First-principles data

HSE06+D3(BJ) gives LuHBr in R-3m a D(E) averaged from about 0.2 eV below to about 0.2 eV above E_F of 0.100 states/eV per atom.
DFT-HSE06 gives tetragonal CuPt in P4/nmm a D(E) averaged from about 0.2 eV below to about 0.2 eV above E_F of 0.383 states/eV per atom and a Fermi-surface average of v_F of 8.310 10⁵ m/s.